| Compound | Space group | Functional | Formation energy [eV per atom] |
|---|---|---|---|
| LiAu2Sn | P63/mmc | r²SCAN | -0.4 |